Computed values

rhombohedral ordered Ge$_{0.25}$Si$_{0.75}$ (R3m, #160) (under biaxial strain of -1% in the (0001) plane) was studied in Tersoff (force field), where its lowest ω$_{opt}$(Γ) (< 0 if imaginary) equals 146.7 cm-1. rhombohedral N4 Si2 Zr1 (R3m, #160) (under biaxial strain of +3.6% in the (0001) plane) was studied in GFN1-xTB (tight binding), where its ΔE vs. the undeformed cell equals 22.77 meV/atom and its average in-plane stress (tensile positive) equals 9.721 GPa. Within rev-vdW-DF2, trigonal Hf1 S3 Se3 Zr2 (P3m1, #156) (uniaxial [11-20] strain of -1.5%) is found to have a volume of 23.4 Å3/atom. In2GaAlN4 (I-4) (+3% biaxial strain in the (001) plane) was studied in GFN1-xTB (tight binding), where its ΔE vs. the undeformed cell equals 9.118 meV/atom and its average in-plane stress (tensile positive) equals 3.320 GPa. monoclinic ordered TaAs$_{1.5}$P$_{0.5}$ (Cm, #8) (uniaxial [001] strain of +2%) was studied in PET-OMat-S (machine-learned potential), where its volume equals 18.1 Å3/atom. orthorhombic Mo1 O12 Te1 W2 (Pmmm, #47) was studied in DFT (PBEsol), where its calculated electronic band gap equals 0.18 eV. Within DFT (r2SCAN), a two-dimensional crystal of gallium(II) telluride (uniaxially strained in-plane by +3%, normal to a shortest lattice vector) is found to have an ionization potential (IP) of 5.47 eV. A two-dimensional crystal of Cl18 Hg3 Pb2 Si1 was studied in PBEsol+D3(BJ), where its ionization potential (IP) equals 7.28 eV. Within DFT (PBE), monoclinic Ge1 O6 Si2 (C2, #5) (uniaxial [001] strain of +1.5%) is found to have a volume of 13.8 Å3/atom. Within DFT (PBEsol), monoclinic B2 Co1 Fe2 Ni1 (Cm, #8) is found to have a density of states N(E) averaged over approximately E$_F$ ± 0.2 eV of 0.942 states/eV per atom, a degree of spin polarisation around E$_F$ of -42.40 % and a largest single-site spin moment (m$_{max}$) of 1.923 Bohr magnetons. Within DFT-LDA, cubic As1 Ge1 Pd1 (F-43m, #216) is found to have a formation energy per atom of -0.22 eV/atom. Within DFT (PBE), 2H-aluminium nitride (shear strain of +1.2% between the [0001] and [1-100] directions) is found to have a mean nearest-neighbour distance of 1.900 Å, a d$_{min}$(N–first shell) of 1.899 Å and a distance from nitrogen to the furthest atom in its first coordination sphere of 1.914 Å. Within DFT (PBE), BiScO3 (R3m) is found to have a formation energy per atom of -2.33 eV/atom. A sheet of SnGeSe4 (+1.2% biaxial strain in its plane) was studied in DFT (PBE) (remark: without LO-TO splitting), where its top zone-centre optical mode equals 267 cm-1. W2MoO9 (Cmmm) (-2.25% biaxial strain in the (001) plane) was studied in DFT (PBEsol) (remark: doubtful: the gap is so narrow that the bands may be inverted), where its directionally averaged hole effective mass (harmonic mean) equals 1.840 m0. cubic La1 Mg1 Mo1 O6 Tl1 (F-43m, #216) (in the unit cell of KMgLaMoO$_6$) was studied in DFT (PBE), where its mean nearest-neighbour distance equals 2.113 Å and its average of the 12 shortest interatomic distances from the Tl site equals 2.810 Å. tetragonal Cu2 Ti1 W1 (P4/mmm, #123) was studied in MACE-MPA-0 (machine-learned potential), where its c$_{44}$ equals 98.37 GPa, its ν$_H$ equals 0.332, its polycrystalline P-wave velocity equals 4.660 km/s, its S-wave velocity of the polycrystalline material equals 2.335 km/s and its θ$_D$ from elastic constants equals 321.4 K. Within RPBE, a two-dimensional crystal of As1 Cl1 Cu1 Sc1 is found to have a density of states N(E) averaged over approximately E$_F$ ± 0.2 eV of 0.996 states/eV per atom. monoclinic Co1 Ru1 Sn2 (P2$_1$, #4) (under biaxial strain of -1% in the (010) plane) was studied in DFT (PBE) (remark: doubtful), where its density of states N(E) averaged over approximately E$_F$ ± 0.2 eV equals 0.523 states/eV per atom and its degree of spin polarisation around E$_F$ equals -49.74 %. Within PET-OMat-S (machine-learned potential), rhombohedral C1 Hf1 N1 V1 (R3m, #160) is found to have a volume of 10.6 Å3/atom. Within DFT (PBEsol), tetragonal Hf1 Se5 W1 (I4mm, #107) (P = 2 GPa) is found to have a density of states N(E) averaged over approximately E$_F$ ± 0.2 eV of 0.557 states/eV per atom. Within LDA (VWN), rhombohedral Cr3 Mo3 Si2 (R32, #155) is found to have a density of states N(E) averaged over approximately E$_F$ ± 0.2 eV of 0.644 states/eV per atom. Within DFT (PBE), monoclinic Ba2 Bi2 O5 (P2$_1$/c, #14) (remark: doubtful) is found to have a directionally averaged hole effective mass (harmonic mean) of 1.265 m0. Within WC, orthorhombic Au1 In1 Mg2 (Pmm2, #25) (under biaxial strain of -2% in the (010) plane) is found to have a density of states N(E) averaged over approximately E$_F$ ± 0.2 eV of 0.305 states/eV per atom and an average band velocity magnitude at E$_F$ of 10.16 10⁵ m/s.